Simulation summary

r²SCAN run on BaPbTeO6 (P312) finished: density = 6.29 g/cm³, energy above competing phases = -27 meV/atom, cohesive energy = 4.33 eV/atom